With r2SCAN meta-GGA, we obtain for an O atom (neighbours Ga at 1.91 Å (which has 3 O), Zn at 1.93 Å (4 O), Zn at 2.02 Å (3 O), Zn at 2.09 Å (4 O); 2.68 Å from the defect) at an O vacancy holding one H (charge -1; as H on metal; the missing O was bonded to 1 In, 1 Ga and 1 Zn; nearest metals In at 1.5 Å, Ga at 1.7 Å, Zn at 1.9 Å, Zn at 3.4 Å and Zn at 3.4 Å) in amorphous InGaZnO4 of low density (5.24 g/cm³) (remark: not checked against measurements; a learned potential made the glass; metals trap two of the electrons, and in HSE06 such forms are almost never as stable as charge +1; without the cell's charged background, about 0.2 eV higher per unit of positive charge; with the core hole its sign may differ) an O 1s BE shift (initial state only) vs. mean O BE of the defect-free film of 0.43 eV and an initial-state chemical shift of the O 1s XPS binding energy from the same atom's defect-free value of 0.33 eV.

Calculations on cyclo[C(CH2CH3)CH(O)CHCHCHCH] adsorbed on Ru(10-15) with r2SCAN+rVV10//rev-vdW-DF2 (remark: the same calculation in rev-vdW-DF2 missed its lab check) yield a ΔE_form with CH4, H2O and H2 gases as the energy reference of 6.11 eV.

With rev-vdW-DF2 on r2SCAN+rVV10 geometries, we obtain for one Cr atom on free-standing monolayer h-BN with a 21.8° tilt boundary of pentagons and heptagons, with B-B bonds (remark: the same calculation in r2SCAN+rVV10 missed its lab check) a binding strength at the deepest site, measured from the isolated atom (positive if bound) of 0.68 eV, a saddle-point energy for passing through, measured from the free-atom limit of 1.60 eV, an energy of the most strongly bound site measured from the adatom state on the pristine sheet of -0.43 eV and a transition-state energy for passing through the sheet, relative to an adatom on the pristine sheet of 1.84 eV.

Calculations on the Ti-O pair (Ti on Ir's site and O off-centre on a vacant Ir site) in Ir in Fm-3m (108-site supercell) with PBEsol on rescaled r2SCAN geometries (remark: not checked against measurements; may include binding to the vacancy beside O; the interaction reaches far, so further shells and periodic images may matter; only an order of magnitude, with no vibrational entropy) yield a log10 of the equilibrium association constant K = [XY]/([X][Y]) in dilute solution at 100 °C (pair and free-solute concentrations per host atom) of 11.2 and a log10 of the equilibrium association constant K = [XY]/([X][Y]) in dilute solution at 400 °C (pair and free-solute concentrations per host atom) of 6.4.

With optB88-vdW//r2SCAN+rVV10, we obtain for the reaction MoCl5 → MoCl4* + Cl* at a full inhibitor layer of ethanol (bound by EtOH + OH* → C2H5O* + H2O; 3.4 per nm²), less one molecule per cell, on model native oxide of Mo: a-MoO3, 4.1 OH nm⁻² (surface cell area 1.46 nm²) (remark: not checked against measurements; one patch of a glass that a learned potential made) an energy of the adsorbed products relative to the separated reactants of -1.68 eV.

Calculations on copper cluster (n = 3) on a bare alpha-phase Al2O3(0001) substrate (non-reacted adsorption configuration) with r2SCAN+rVV10 (remark: this method missed its lab check; the flat form isn't level) yield an energy of the heaped or upright form less the flat-lying form of 0.29 eV.

Calculations on SiH2(NEt2)2 adsorbed on 4H-SiC(0001), with one OH on each top Si atom (adsorbed without dissociation, 0.56/nm²) with HSE06-D3//r2SCAN+rVV10 (remark: not checked against measurements; an idealized termination) yield an energy of adsorption, negative when adsorption is favorable of -0.65 eV.

Calculations on the etch step (*Ge)2(*GeH)SiF + HF(g) → (*Ge)(*GeH)SiF2 + *GeH (HF breaking the Si-Ge back bond; Ge in place of three of the site's Si neighbours) on H-terminated Si(100)-(2×1), one H per dimer atom (1.18 nm² supercell) with transition-state theory on rev-vdW-DF2//r2SCAN+rVV10 (remark: r2SCAN+rVV10 missed its lab check on barriers) yield a log10(rate/s⁻¹) per free site, from the gas at 1 Torr and 25 °C of -14.5, a log10(rate/s⁻¹) per free site, from the gas at 1 Torr and 250 °C of -7.0, a log10(rate/s⁻¹) per free site, from the gas at 1 Torr and 600 °C of -2.9, a log10 of the rate constant (s⁻¹) from the adsorbed state at 25 °C of -9.8, a log10 of the rate constant (s⁻¹) from the adsorbed state at 250 °C of -0.4 and a log10 of the rate constant (s⁻¹) from the adsorbed state at 600 °C of 4.6.

Calculations on gaseous ZnMe(CF3) (name: methyl(trifluoromethyl)zinc) with ωB97M-V//ωB97X-D3(BJ) yield a cation energy change on optimisation from the neutral molecule's geometry of -0.72 eV.

Calculations on a self-supporting film (orientation (100), thickness 0.38 nm) of Rh in Fm-3m, no. 225 (d = 2 ML, current parallel to [011], T = 300 K) with r2SCAN meta-GGA (remark: not checked against measurements; magnetic here, unlike the bulk, perhaps spuriously; functionals differ widely on its moments) yield a conductance per unit width in the ballistic limit (Fermi energy shifted by -0.2 eV) of 9.23 G₀/nm, a conductance per unit width in the ballistic limit (Fermi energy shifted by -0.1 eV) of 9.08 G₀/nm, a conductance per unit width in the ballistic limit (Fermi energy shifted by +0.1 eV) of 10.3 G₀/nm and a conductance per unit width in the ballistic limit (Fermi energy shifted by +0.2 eV) of 10.6 G₀/nm.

Calculations on an N vacancy (charge -1; 1.8 Å into the amorphous Si3N4 from the interface at the N face (000-1) of Al0.25Ga0.75N; nearest its centre are Si at 1.8 Å, Si at 1.9 Å and N at 2.6 Å) in a stack of Si3N4/Al0.25Ga0.75N stack with interfaces on the polar Al0.25Ga0.75N faces with PBEsol on HSE06 geometries (remark: atoms' shifts narrowly missed their lab check; one small model of the interface) yield a defect-induced Si 2p BE shift in the initial-state approximation (one atom, 1.8 Å from the defect center) of -0.77 eV, a defect-induced Si 2p BE shift in the initial-state approximation (one atom, 1.9 Å from the defect center) of -1.46 eV, a defect-induced N 1s BE shift in the initial-state approximation (one atom, 2.6 Å from the defect center) of -0.27 eV, a defect-induced chemical shift of the nitrogen 1s binding energy (initial state, one atom, lower-valued of 2 environments at 2.8 Å from the defect centre) of -0.25 eV, a defect-induced N 1s core-level binding energy shift (initial-state approximation, single atom at 2.8 Å from the defect centre, higher-valued of 2 groups there) of -0.19 eV and a defect-induced Si 2p BE shift in the initial-state approximation (one atom, 2.8 Å from the defect center) of -0.40 eV.

With HSE06 on r2SCAN geometries, we obtain for GaN in P63mc, no. 186 (wurtzite, uniaxial strain perpendicular to the (10-10) plane, in-plane lattice parameters fixed) (remark: on a coarse k-mesh that may miss the band edges) a band-gap energy at the highest point of the r2SCAN stress–strain curve of 1.59 eV.

Calculations on the Ga self-interstitial in cubic GaP (charge 0, spin 1/2, about Cs symmetry, nucleus: Ga with 4 P at 2.33 to 2.38 Å, 2.93 Å from the atom with the most spin) with r2SCAN on HSE06 geometries (remark: this charge is never the stable one; the state is in doubt) yield a spin density integrated over the atom's Voronoi cell of 0.019 electrons.

With r2SCAN+rVV10//rev-vdW-DF2, we obtain for the reaction 2 Ni(Me-amd)2(g) + SiH2Cl2(g) → Ni2Si(s) + 3 HMe-amd(g) + CH3NCCH2(g) + HCN(g) + 2 HCl(g) (HMe-amd: N,N'-dimethylacetamidine, Me-amd: N,N'-dimethylacetamidinate) (remark: this method missed its lab check, putting depositions too far uphill) a reaction energy from total electronic energies of 1.20 eV, a Gibbs reaction energy at 200 °C, all gases at 1 bar each of -1.84 eV, a Gibbs reaction energy at 300 °C, all gases at 1 bar each of -2.43 eV and a Gibbs reaction energy at 400 °C, all gases at 1 bar each of -3.02 eV.

With HSE06 + Boltzmann transport with a constant relaxation time, we obtain for AlPd2Y in P63/mmc, no. 194 (r2SCAN-relaxed structure) (remark: the same calculation in r2SCAN missed its lab check on Hall coefficients for a constant mean free path; the mean Hall coefficient's sign depends on the scattering that is assumed) a low-field Hall coefficient R0 for H ∥ a at T = 295 K of 0.107 ×10⁻¹⁰ m³/C, a normal Hall coefficient at 295 K in a weak magnetic field parallel to c (negative for n-type conduction) of 0.303 ×10⁻¹⁰ m³/C and a directionally averaged low-field Hall coefficient R0 at T = 295 K of 0.172 ×10⁻¹⁰ m³/C.

With r2SCAN with semicore states, we obtain for an O atom (bonded to 2 Ga and 1 Zn at 1.83 to 2.04 Å) in a-GaZnO (Ga:Zn = 5:1) (defect-free, melt-quenched sample 2) (remark: such values missed their lab check; a learned potential made the glass; the sign means little, as η is near 1) a ¹⁷O quadrupole coupling constant (C_Q) of -4.89 MHz.

Calculations on the gas-phase reaction GeH3(NiPr2) → GeH4 + iPrN=CMe2 with transition-state theory on PBE0-D3(BJ) (remark: not checked against measurements) yield a log10 k∞ (s⁻¹) at 200 °C of -19.1, a log10 k∞ (s⁻¹) at 300 °C of -13.4 and a log10 k∞ (s⁻¹) at 400 °C of -9.4.

With ωB97X-D3(BJ), we obtain for gaseous CrO (name: chromium monoxide) a Hirshfeld charge on Cr of 0.45 e, a Hirshfeld charge on O of -0.45 e, a Hirshfeld spin on Cr of 4.17 and a Hirshfeld spin on O of -0.17.

Calculations on amorphous Ga2O3 containing an O_i defect (at the position where it settles into a peroxide moiety at charge 0, one O bridging Ga atoms at 1.95 and 2.01 Å, the other bridging Ga atoms at 2.02 and 2.13 Å) with DD-PBE0 (remark: a learned potential made the glass; not checked against measurements, and a related check on crystals missed; a single hole may be bound too weakly; one site in one model) yield an acceptor level (0/−1) below Ec of 1.53 eV, a double acceptor level (−1/−2) below Ec of 2.52 eV, an acceptor level (0/−1) above Ev of 3.21 eV and a double acceptor level (−1/−2) above Ev of 2.22 eV.

With HSE06-D3(BJ)//r2SCAN+rVV10, we obtain for the reaction O-Hf(NEtMe)(OH)2* + H2O → O-Hf(OH)3* + HNEtMe (co-reactant's ligand exchange; following O-H* + Hf(NEtMe)4 → O-Hf(NEtMe)3* + HNEtMe and then O-Hf(NEtMe)3* + H2O → O-Hf(NEtMe)2(OH)* + HNEtMe and then O-Hf(NEtMe)2(OH)* + H2O → O-Hf(NEtMe)(OH)2* + HNEtMe; the grafted Hf is bonded to one O and one OH of the surface) on α-cristobalite SiO2(101) with single silanols (one OH per surface Si) at 4.9 per nm² (1.63 nm² supercell) (remark: r2SCAN+rVV10 missed its lab check on barriers) an activation energy with respect to the adsorbed reactant of 0.15 eV, an apparent activation energy (TS relative to the separated reactants) of -0.47 eV, a ΔE‡_rev (adsorbed products) of 1.05 eV and an energetic span of the reaction path, desorption included (largest rise from any state to a later one) of 1.01 eV.

Calculations on a Zn atom (bonded to 4 O; to 5 O without the defect; 2.26 Å from the defect) at interstitial H (charge +1; as a hydroxyl; nearest metals Zn at 2.3 Å, Zn at 2.5 Å, In at 2.5 Å, In at 2.7 Å and In at 2.9 Å) in amorphous In-Ga-Zn-O (In:Ga:Zn = 5:1:6) with LAK on r2SCAN geometries (remark: such values missed their lab check; a learned potential made the glass; the sign means little, as η is near 1) yield a ⁶⁷Zn quadrupole coupling C_Q (eQV_zz/h) of -13.8 MHz.

With r2SCAN meta-GGA, we obtain for polar orthorhombic (Pca21) Hf0.5Zr0.5O2 with Ce on 6.25% of the cation sites ((111) film at +3% biaxial strain, one quasi-random Hf15Zr15Ce2O64 cell, uniform polarization reversal through the tetragonal structure) (remark: the same calculation in r2SCAN+rVV10 missed its lab check; the tetragonal structure is no minimum here, so the path may pass by others; real films switch at far lower fields) an intrinsic switching field from the maximum slope of the energy path, forward of 3.7 MV/cm and an intrinsic switching field from the maximum slope of the energy path, backward of 6.7 MV/cm.

With harmonic transition-state theory on optB88-vdW//rev-vdW-DF2, we obtain for the dissociation of SiH2F2* into SiHF2* and H* on Si-terminated hexagonal MoSi2(10-11) (remark: the same calculation in rev-vdW-DF2 missed its lab check on barriers; the surface itself rearranges; a pose with a barely broken bond is lower; the saddle is mainly another motion than the bond's breaking) a log10 of the reverse rate coefficient in s⁻¹ per surface site at 300 °C, for unit coverages of the reacting species of 5.3.

Calculations on tetrakis(tert-butoxo)hafnium adsorbed on a full inhibitor layer of pyridine (bound by pyridine → C5H4N* + ½ H2; 4.7 per nm²), less one molecule per cell, on bare copper(111) (in-plane cell area 1.48 nm², pressure of the gas 10 Pa) with transition-state theory on r2SCAN+rVV10 (remark: not checked against measurements; with estimated vibrations) yield a log10(θ) at adsorption-desorption equilibrium for the intact molecule, 250 °C, reactions ignored of -8.6.

With ωB97M-V//r2SCAN+rVV10, we obtain for the reaction O-H* + O-ZnEt* → (O)2Zn* + C2H6 (later ligand exchange; following O-H* + ZnEt2 → O-ZnEt* + C2H6; the grafted Zn is bonded to one O and one OH of the surface) on bixbyite In2O3(111) with a bridging hydroxyl coverage of 3.4 OH/nm² (1.78 nm² supercell) (remark: not checked against measurements; may be largely strain) a reaction energy with products at infinite separation of 1.41 eV, a ΔE_rxn (adsorbed products, before desorption) of 1.11 eV and a desorption energy of the gaseous product of 0.30 eV.

Calculations on the Se + Pd system (two neutral atoms in free space) (lowest potential curve found, separated-atom asymptote set to zero) with scalar-relativistic MP2 (remark: not checked against measurements) yield an interaction energy at a separation of 1.6 Å of 6.469 eV, an interaction energy at a separation of 1.8 Å of -0.031 eV and an interaction energy at a separation of 2 Å of -2.240 eV.

With PBEsol (partly with r2SCAN force constants) + T-matrix and Boltzmann transport, we obtain for Cu in an interstitial position in rocksalt MgO (q = +1, n_def = 1 × 10²⁰ cm⁻³, no scattering by free carriers) (remark: the same calculation in r2SCAN missed its lab check on dopants that give free carriers; the defect's scattering is probably a little low; may not be converged in the phonon mesh; rough, as an atom is too loosely held to be harmonic) a LTC at 300 K with a 20 nm boundary MFP of 14.4 W/m-K, a LTC at 300 K with a 100 nm boundary MFP of 21.1 W/m-K and a LTC at 300 K with a 1000 nm boundary MFP of 26.8 W/m-K.

Calculations on the dissociation of Al(N(CH3)2)3Cl* into Al(N(CH3)2)2Cl* and N(CH3)2* on Al/Ir-terminated IrAl(110) with harmonic transition-state theory on optB88-vdW//rev-vdW-DF2 (remark: the same calculation in rev-vdW-DF2 missed its lab check on barriers; DFT didn't follow the whole path) yield a log10 of the forward rate coefficient in s⁻¹ at 200 °C of 7.2, a log10 of the forward rate coefficient in s⁻¹ at 300 °C of 8.2, a log10 of the forward rate coefficient in s⁻¹ at 400 °C of 8.9 and a log10 of the reverse rate coefficient in s⁻¹ per surface site at 300 °C, for unit coverages of the reacting species of 2.9.

With HSE06 hybrid DFT, we obtain for wurtzite Al0.83Sc0.17N containing 12.5 at.% lutetium relative to total cations (cell and ions relaxed to zero stress, one Al34Sc8Lu6N48 SQS cell, single ferroelectric domain) (remark: not checked against measurements) a piezoelectric coefficient e33 of 2.31 C m⁻², a piezoelectric coefficient e31 of -0.73 C m⁻², a piezoelectric coefficient e15 of -0.26 C m⁻² and an effective piezoelectric stress coefficient e31,f of a clamped film of -2.05 C m⁻².

With PBE0-D3(BJ)/SMD//B3LYP-D4 with 12 explicit outer waters, we obtain for [Mn(H2O)6]²⁺ + C3H4N2 ⇌ [Mn(C3H4N2)(H2O)5]²⁺ + H2O in water (ligand, in any protonation state: pyrazole) (remark: the same calculation in ωB97M-V/SMD missed its lab check; the method's mean absolute error on like measurements is 2.2 log units) a log10 of the association constant at 25 °C of 2.7.

Calculations on an O atom (neighbours Ga at 1.83 Å (which has 3 O), Ga at 1.86 Å (4 O), Zn at 2.07 Å (4 O); 2.69 Å from the defect) at an O vacancy (charge +1; the missing O was bonded to 3 Ga; nearest metals Ga at 1.6 Å, Ga at 1.9 Å, Ga at 2.2 Å, Zn at 3.4 Å and Ga at 3.5 Å) in a-GaZnO (Ga:Zn = 2:1) with r2SCAN meta-GGA (remark: not checked against measurements; a learned potential made the glass; this form is never the stable one in HSE06) yield a ¹⁷O isotropic hyperfine coupling constant of -43.1 MHz, a smallest-magnitude principal component of the oxygen-17 hyperfine interaction of -27.3 MHz, a ¹⁷O hyperfine coupling Ayy (intermediate-magnitude principal value) of -28.0 MHz and a ¹⁷O hyperfine tensor eigenvalue of greatest magnitude of -74.1 MHz.

Calculations on the reaction Mo(cht)(CO)3 → C10H7MoO3* + H* (by C-H scission; Mo(cht)(CO)3 = tricarbonyl(cycloheptatriene)molybdenum) on clean C54-TiSi2(001) surface (in-plane cell area 1.57 nm², pressure of the gas 10 Pa) with transition-state theory on optB88-vdW//r2SCAN+rVV10 (remark: r2SCAN+rVV10 missed its lab check on sticking probabilities; a lower path may exist; a lower, reacted state exists; other bonds change too; the slab has a lower form) yield a log10 of the backward rate constant (s⁻¹) at 250 °C of 9.7 and a log10 of the probability of reaction per gas-surface collision at 250 °C of 0.0.